First-principles data

* BAlPSb [R3m]: M06-SX calculated smallest direct gap 2.262 eV
* Mg3Cd5C4 [P-43m]: MACE-MPA-0 (machine-learned potential) (remark: doubtful: the cell and its end members may not have kept one structure) energy of mixing from Mg2C and Cd2C in the Fm-3m structure -11.51 meV/atom